crystal; system; functional; remark; result
substitutional Zn at the Al site 4.1 Å below the Al/Co-terminated CoAl(110) surface; -; rev-vdW-DF2; this method missed its lab check on pure metals; ΔE_sub (Zn from Zn(s), Al to Al(s)) 1.21 eV
nitrogen replacing one silicon atom 4.6 Å beneath the C54-phase TiSi2(131) surface terminated by silicon and titanium; axis convention a < b < c, N relaxes away from the substitutional site; RPBE on rescaled rev-vdW-DF2 geometries; the same calculation in rev-vdW-DF2 missed its lab check on pure metals; ΔE_sub (N from NH3(g) − 3/2 H2(g), Si to Si(s)) 2.98 eV
substitutional Cl at a site 2.1 Å below the Ru(0001) surface; -; r2SCAN+rVV10 on rescaled rev-vdW-DF2 geometries; the same calculation in rev-vdW-DF2 missed its lab check on pure metals; "formation energy of substitutional Cl on the Ru site relative to HCl(g) − 1/2 H2(g) and Ru(s) 4.56 eV; energy of segregation from the corresponding site 4.2 Å deep to this site (negative if favorable) 0.03 eV"
one Ta-for-Al substitution 2.8 Å deep in RuAl(100) with Al termination; -; BEEF-vdW on rescaled rev-vdW-DF2 geometries; the same calculation in rev-vdW-DF2 missed its lab check on pure metals; "ΔE_sub (Ta from Ta(s), Al to Al(s)) -0.20 eV; energy of segregation from the corresponding site 5.8 Å deep to this site (negative if favorable) 0.22 eV"
one I-for-Si substitution 3.2 Å deep in Mo3Si(110) with Si termination; -; BEEF-vdW on rescaled rev-vdW-DF2 geometries; the same calculation in rev-vdW-DF2 missed its lab check on pure metals; formation energy of substitutional I on the Si site relative to HI(g) − 1/2 H2(g) and Si(s) 4.94 eV
Si-terminated MnP-type RhSi(011) with one Si atom replaced by Ge at a depth of 1.4 Å; b < a < c setting; r2SCAN+rVV10 on rescaled rev-vdW-DF2 geometries; the same calculation in rev-vdW-DF2 missed its lab check on pure metals; "ΔE_sub (Ge from Ge(s), Si to Si(s)) 0.61 eV; energy of segregation from the corresponding site 4.2 Å deep to this site (negative if favorable) -0.03 eV"
Cu_Mo in MoSi2(110) (tetragonal, Mo/Si termination, site depth 0.1 Å); -; rev-vdW-DF2; this method missed its lab check on pure metals; "ΔE_sub (Cu from Cu(s), Mo to Mo(s)) 0.37 eV; energy of segregation from the corresponding site 4.6 Å deep to this site (negative if favorable) -2.73 eV"
substitutional P at a site 4.4 Å below the Ir(111) surface; -; r2SCAN+rVV10 on rescaled rev-vdW-DF2 geometries; the same calculation in rev-vdW-DF2 missed its lab check on pure metals; ΔE_sub (P from PH3(g) − 3/2 H2(g), Ir to Ir(s)) 1.27 eV
substitutional Ag at a site 4.3 Å below the Rh(111) surface; -; r2SCAN+rVV10 on rescaled rev-vdW-DF2 geometries; "the same calculation in rev-vdW-DF2 missed its lab check on pure metals; the slab may have a lower magnetic state"; ΔE_sub (Ag from Ag(s), Rh to Rh(s)) 1.24 eV
one Ru atom filling a single W vacancy 3.1 Å beneath the Si-terminated (112) facet of tetragonal-phase WSi2; -; RPBE on rescaled rev-vdW-DF2 geometries; the same calculation in rev-vdW-DF2 missed its lab check on pure metals; "ΔE_sub (Ru from Ru(s), W to W(s)) -0.55 eV; energy of segregation from the corresponding site 5.1 Å deep to this site (negative if favorable) -0.17 eV"
Ge in place of one Si atom in the top plane of the Si-terminated CoSi2(111) surface; -; rev-vdW-DF2; "this method missed its lab check on pure metals; the thin clean slab is slightly more stable with its upper planes slid"; "ΔE_sub (Ge from Ge(s), Si to Si(s)) -0.02 eV; energy of segregation from the corresponding site 6.1 Å deep to this site (negative if favorable) -0.71 eV"
one Ru-for-Si substitution 4.6 Å deep in NiSi2(111) with Si termination; Ru moves off-site on relaxation; BEEF-vdW on rescaled rev-vdW-DF2 geometries; the same calculation in rev-vdW-DF2 missed its lab check on pure metals; ΔE_sub (Ru from Ru(s), Si to Si(s)) -0.04 eV
substitutional Ge at a site 2.1 Å below the Mo(110) surface; -; r2SCAN+rVV10 on rescaled rev-vdW-DF2 geometries; "the same calculation in rev-vdW-DF2 missed its lab check on pure metals; run without spin, though it may be magnetic"; "ΔE_sub (Ge from Ge(s), Mo to Mo(s)) 0.18 eV; energy of segregation from the corresponding site 4.4 Å deep to this site (negative if favorable) 0.17 eV"
substitutional Cl at the Si site 2.6 Å below the Si/Ti-terminated Ti5Si3(0001) surface; -; BEEF-vdW on rescaled rev-vdW-DF2 geometries; the same calculation in rev-vdW-DF2 missed its lab check on pure metals; "formation energy of substitutional Cl on the Si site relative to HCl(g) − 1/2 H2(g) and Si(s) 2.40 eV; energy of segregation from the corresponding site 5.1 Å deep to this site (negative if favorable) -0.04 eV"
Si in place of one Co atom 3.0 Å below the Co/Si-terminated CoSi(100) surface; -; rev-vdW-DF2; "this method missed its lab check on pure metals; the clean slab may be magnetic; metastable, as a structure with a displaced host atom lies lower"; formation energy of substitutional Si on the Co site, referenced to solid Si and ferromagnetic solid Co 2.08 eV
N in place of one Cu atom 5.4 Å below the Cu(100) surface; N relaxes off the site; r2SCAN+rVV10 on rescaled rev-vdW-DF2 geometries; the same calculation in rev-vdW-DF2 missed its lab check on pure metals; ΔE_sub (N from NH3(g) − 3/2 H2(g), Cu to Cu(s)) 3.71 eV
substitutional Mo at a site 4.4 Å below the W(110) surface; -; BEEF-vdW on rescaled rev-vdW-DF2 geometries; the same calculation in rev-vdW-DF2 missed its lab check on pure metals; ΔE_sub (Mo from Mo(s), W to W(s)) -0.03 eV
substitutional Zn at the Ni site 1.7 Å below the Ni/Si-terminated NiSi(111) surface; b < a < c setting; r2SCAN+rVV10 on rescaled rev-vdW-DF2 geometries; "the same calculation in rev-vdW-DF2 missed its lab check on pure metals; metastable, as the impurity lies lower away from the site"; "formation energy of substitutional Zn on the Ni site, referenced to solid Zn and ferromagnetic solid Ni 1.74 eV; energy of segregation from the corresponding site 4.0 Å deep to this site (negative if favorable) -0.35 eV"
substitutional Si at the Al site 5.5 Å below the Al-terminated γ-TiAl(110) surface; Miller indices refer to the four-atom cell; rev-vdW-DF2; this method missed its lab check on pure metals; ΔE_sub (Si from Si(s), Al to Al(s)) -0.38 eV
Al/Ni-terminated NiAl(110) with one outermost Al atom replaced by Mo; -; RPBE on rescaled rev-vdW-DF2 geometries; the same calculation in rev-vdW-DF2 missed its lab check on pure metals; "ΔE_sub (Mo from Mo(s), Al to Al(s)) 2.29 eV; energy of segregation from the corresponding site 4.2 Å deep to this site (negative if favorable) 0.06 eV"
single Si-for-Ir substitution 0.3 Å under the mixed Al–Ir termination of IrAl(110); -; r2SCAN+rVV10 on rescaled rev-vdW-DF2 geometries; the same calculation in rev-vdW-DF2 missed its lab check on pure metals; "ΔE_sub (Si from Si(s), Ir to Ir(s)) 0.97 eV; energy of segregation from the corresponding site 4.4 Å deep to this site (negative if favorable) -2.33 eV"
Ga in place of one Co atom in the top plane of the ferromagnetic Co(0001) surface; -; r2SCAN+rVV10 on rescaled rev-vdW-DF2 geometries; the same calculation in rev-vdW-DF2 missed its lab check on pure metals; "substitution energy of Ga for Co (Ga referenced to gas-phase GaH3 minus 3/2 H2, Co to ferromagnetic bulk Co) -2.65 eV; energy of segregation from the corresponding site 4.0 Å deep to this site (negative if favorable) -0.85 eV"
one Cl-for-Si substitution 0.4 Å deep in NbSi2(10-12) with Si termination; Cl moves off-site on relaxation; BEEF-vdW on rescaled rev-vdW-DF2 geometries; the same calculation in rev-vdW-DF2 missed its lab check on pure metals; "formation energy of substitutional Cl on the Si site relative to HCl(g) − 1/2 H2(g) and Si(s) -0.98 eV; energy of segregation from the corresponding site 4.1 Å deep to this site (negative if favorable) -4.09 eV"
Ru occupying a single Si vacancy 3.5 Å below the δ-Ni2Si(100) surface with Ni termination; b < a < c setting; BEEF-vdW on rescaled rev-vdW-DF2 geometries; "the same calculation in rev-vdW-DF2 missed its lab check on pure metals; the clean slab may be magnetic; metastable, as a structure with a displaced host atom lies lower"; ΔE_sub (Ru from Ru(s), Si to Si(s)) 3.10 eV
Si-terminated TaSi2(10-12) with one Si atom in the surface plane replaced by S; S moves off-site on relaxation; r2SCAN+rVV10 on rescaled rev-vdW-DF2 geometries; the same calculation in rev-vdW-DF2 missed its lab check on pure metals; "E_f(S_Si) referenced to H2S(g) − H2(g) and solid Si -0.85 eV; energy of segregation from the corresponding site 4.2 Å deep to this site (negative if favorable) -1.62 eV"
substitutional Hf on one Al site 2.3 Å below the Al-terminated θ-CuAl2(001) surface; -; rev-vdW-DF2; this method missed its lab check on pure metals; "ΔE_sub (Hf from Hf(s), Al to Al(s)) -0.15 eV; energy of segregation from the corresponding site 4.7 Å deep to this site (negative if favorable) 0.17 eV"
single Ru-for-Ir substitution 3.5 Å under the terminating Si plane of IrSi(011); b < a < c setting; rev-vdW-DF2; this method missed its lab check on pure metals; ΔE_sub (Ru from Ru(s), Ir to Ir(s)) 0.35 eV
Ru/Si-terminated CsCl-type RuSi(110) with one Ru atom replaced by W at a depth of 2.2 Å; -; r2SCAN+rVV10 on rescaled rev-vdW-DF2 geometries; the same calculation in rev-vdW-DF2 missed its lab check on pure metals; "ΔE_sub (W from W(s), Ru to Ru(s)) 2.37 eV; energy of segregation from the corresponding site 4.2 Å deep to this site (negative if favorable) 0.35 eV"
Ir_Hf in a-Hf41Si11N48; site-averaged; r²SCAN; "not checked against measurements; a learned potential made the glass"; ΔE_sub, reference: bulk Ir, bulk Hf 2.66 eV